{"compound": "RuO2", "space_group": "Fm-3m", "system": "at 3 GPa", "method": "GFN1-xTB (tight binding)", "ΔH relative to the rutile-type structure [meV per atom]": 342.6}